DFT results

[In(C$_2$H$_3$O$_2$)$_3$(H$_2$O)$_3$] (solvent: water) (octahedral, singlet, ligand bound by 3 carboxyl O; ligand, in any protonation state: acetate) was studied in ωB97M-V/SMD//B3LYP-D4 with no outer waters, where its In–ligand Wiberg bond order (carboxyl O donor) equals 0.39 and its In–OH₂ bond order (Wiberg) equals 0.30.